Computed values

Within r²SCAN+rVV10, the reaction MoOF4 → MoF4* + O* on Ru(0001) (clean surface) (slab cell with a surface area of 1.01 nm²) (remark: a structure isn't fully relaxed; an unconfirmed saddle) is found to have a Bader partial charge on the reacting Ru atom in the transition-state structure of 0.12 e, a Bader partial charge on the reacting Mo atom in the transition-state structure of 2.18 e and a Bader partial charge on the reacting O atom in the transition-state structure of -0.97 e.